compound, case, functional, remark, work function with the adsorbate [eV]
bare Cu(110) surface, "adsorbed product of the step AlMe3 → AlMe2* + Me*, coverage 0.93 × 10¹⁴ cm⁻²", r2SCAN on r2SCAN+rVV10 geometries, the product may have lower forms, 4.11